DFT results

Formula; Space group; System; Theory; Remark; Result
2H-tin disulfide; P-3m1; substitutional Mn impurity at the Sn site, substituted fraction x = 1/9; rVV10; -; "net spin magnetization integrated over the cell 3 Bohr magnetons; maximum local spin moment 2.881 Bohr magnetons"
Co3Cu4; R3m; (11-20) surface, 5.0 Å film; r2SCAN+rVV10; -; magnetic moment per atom 0.84 μB per atom
copper(II) tantalate; P-1; (100) slab, 14.6 Å thick film; MACE-MPA-0 (machine-learned potential); not the ground state; surface energy γ 0.73 J/m^2
MgSiPAs; -; (010) film, about 8 Å thick ({110} on the underlying tetragonal axes), with Bi for the outermost As; DFT-HSE06; -; theoretical energy gap 1.36 eV
titanium disulfide; I4₁/amd; substitutional Pd impurity at the Ti site, substituted fraction x = 1/8; vdW-DF2; -; substitutional energy 3.95 eV
NbAu₂; P6/mmm; (11-20) slab, 9.2 Å thick film; PET-OMat-S (machine-learned potential); -; surface energy γ 1.62 J/m^2
AgIn₄; I4/mmm; -; MS-PBEl; doubtful; D(E) averaged from about 0.4 eV below to about 0.4 eV above E_F 0.389 states/eV per atom
Ta₂TiC₃; P-3m1; neutral Ta antisite on the Ti site, 48-atom host supercell; DFT-HSE06; -; D(E) averaged from about 0.4 eV below to about 0.4 eV above E_F 0.265 states/eV per atom